r2SCAN+D4 run on W2O5Cl2 in Fmm2 finished: V/N = 17.8 Å3/atom